DFT results

Calculations on a Mo dopant on a Fe site in calcium iron nickel silicide CaFeNiSi2 [I-4m2, no. 119] (1 in 5) with HSE06 yield a density of states within about 0.4 eV of the Fermi level of 0.296 states/eV per atom.
With r²SCAN+SOC, we obtain for a Se dopant on a P site in protactinium phosphide Pa3P4 [I-43d, no. 220] (1 in 16) a density of states within about 0.4 eV of the Fermi level of 1.478 states/eV per atom.
Calculations on an Al dopant on a Cu site in CsCl-type PdCu (1 in 16) with r²SCAN+SOC yield a density of states within about 0.4 eV of the Fermi level of 0.573 states/eV per atom.
Calculations on an Y dopant on a Pd site in L12 PdCu3 [Pm-3m, no. 221] (1 in 8) with TM yield a density of states within about 0.4 eV of the Fermi level of 0.361 states/eV per atom.
With optPBE-vdW, we obtain for a neutral Sb vacancy in Ga4NP2Sb [Pmm2] (32-atom cell) a density of states within about 0.4 eV of the Fermi level of 0.152 states/eV per atom.
With r²SCAN, we obtain for a Na dopant on a K site in a sheet of KOsOBr4 (1 in 4) (remark: doubtful) a density of states within about 0.4 eV of the Fermi level of 0.543 states/eV per atom.
Calculations on ZrGaAl intermetallic [Pnma, no. 62] with LDA yield a density of states within about 0.4 eV of the Fermi level of 0.298 states/eV per atom.
With r²SCAN, we obtain for Bi substituting for Si (site 2 of 3) in VSiC2 [P3m1] (1 in 12) a density of states within about 0.4 eV of the Fermi level of 0.359 states/eV per atom.
With LDA, we obtain for Ta3WO6 [R3] (remark: doubtful: the cells may differ in a second way, such as a distortion that only some of them made, so their differences needn't come from the stated change) a density of states within about 0.4 eV of the Fermi level of 0.530 states/eV per atom.
With SCAN+rVV10, we obtain for a Rh dopant on a Co site in Sc3CoIn intermetallic [P63/mmc, no. 194] (1 in 6) a density of states within about 0.4 eV of the Fermi level of 0.781 states/eV per atom.
Calculations on a Pd dopant on a Co site (site 2 of 2) in Co4PtNi15 intermetallic [P4/mmm, no. 123] (25% Pd) with PBEsol yield a density of states within about 0.4 eV of the Fermi level of 1.375 states/eV per atom, a spin polarisation near the Fermi level of -64.63 %, a net spin moment of the cell of 15.42 μB and a largest spin moment on one atom of 1.816 μB.
With PBEsol, we obtain for a neutral Sn antisite on the As site in Sn3Sb2As [I4/mmm, no. 139] (30-atom cell) a density of states within about 0.4 eV of the Fermi level of 0.471 states/eV per atom.
With r²SCAN-L, we obtain for Au3Ag2Bi3 intermetallic [P63/mcm, no. 193] a density of states within about 0.4 eV of the Fermi level of 0.384 states/eV per atom.
With r²SCAN+rVV10, we obtain for a vanadium dopant on a Nb site (next to 2 Mo, 4 Nb and 8 Ti) in Ti5Nb5Mo2 intermetallic [C2/m, no. 12] (20% V) a density of states within about 0.4 eV of the Fermi level of 1.335 states/eV per atom.
With r²SCAN+SOC, we obtain for neutral interstitial N in Zr4AsN2S [P-6m2, no. 187] (32-atom cell) a density of states within about 0.4 eV of the Fermi level of 0.376 states/eV per atom.
With r²SCAN, we obtain for a Sn dopant on a Bi site in Pt9In2Bi intermetallic [P4/mmm, no. 123] (1 in 4) a density of states within about 0.4 eV of the Fermi level of 0.490 states/eV per atom.